First-principles data

1. Ti4CuGaN2 (space group P-6m2, hexagonal), neutral Ga_N, 32-atom cell, μi = μi(pure element): DFT (LDA) (remark: doubtful: it includes the strain energy of another functional's geometry) formation energy E_f 7.42 eV
2. Be2H3BO5 (space group P1), sheet, 2 layers: rVV10 cleavage energy Ecl 2.78 J/m²
3. Ba2HgAsBi(100) (space group Cmc21, orthorhombic), film thickness 9.5 Å: hybrid DFT (HSE06) conduction band minimum below the vacuum level 2.87 eV
4. SrZn3Ga (space group I4mm, tetragonal), neutral V_Zn (4-fold site), simulation box of 25 atoms: DFT (r2SCAN) density of electronic states g(E) within roughly 0.4 eV on either side of the Fermi level 0.434 states/eV per atom
5. InB4N4P (space group R3m, rhombohedral): DFT (LDA) density of electronic states g(E) within roughly 0.4 eV on either side of the Fermi level 0.138 states/eV per atom
6. V6IrNi (space group Pm-3, cubic), Mn_Ir, substituted fraction x = 1/4: MACE-MPA-0 (machine-learned potential) substitution energy E_sub 1.23 eV
7. Be12Fe (space group I4/mmm, tetragonal), Cu_Fe, substituted fraction x = 1/4: DFT-PBEsol density of electronic states g(E) within roughly 0.4 eV on either side of the Fermi level 0.173 states/eV per atom
8. BaZn2Al (space group R-3m), neutral Al vacancy, 32-atom cell, from the pure elements: MACE-MPA-0 (machine-learned potential) formation energy E_f 0.95 eV
9. V2Co3NiSi6 (space group R3m, rhombohedral), neutral v_Si (site 3 of 6), 36-atom cell, μi = μi(pure element): BEEF-vdW (remark: doubtful: it includes the strain energy of another functional's geometry) formation energy E_f 2.71 eV
10. Ti2MoAl3 (space group Cmmm, orthorhombic): PET-OMat-S (machine-learned potential) B0 130 GPa
11. Y2CoNiB2N2 (space group P-4m2), neutral Co interstitial, 32-atom cell, from the pure elements: MACE-MPA-0 (machine-learned potential) (remark: doubtful) formation energy E_f 4.10 eV
12. Ti2NbCo, film, in (110) orientation,, approximately 8 Å thick, indexed in the unit cell of the ordered structure: DFT (r2SCAN) density of electronic states g(E) within roughly 0.2 eV on either side of the Fermi level 0.953 states/eV per atom